Crystal & Symmetry & Case & Functional & Remark & Result \\
\hline
Ti2InN & P63/mmc & interstitial Se & r²SCAN & with one N atom pushed out of its site & relaxation volume Ω_rel of an interstitial selenium atom 33.1 Å³ \\
V8In7FeO28 & P1 & - & r2SCAN+U & - & bulk modulus K 130 GPa \\
Cu3SI & P2_1 & - & HSE06 & - & calculated band-gap energy 1.9 eV \\
Be4RuMn & F-43m & - & r²SCAN & - & G-modulus 151 GPa; modulus of elasticity in tension 352 GPa \\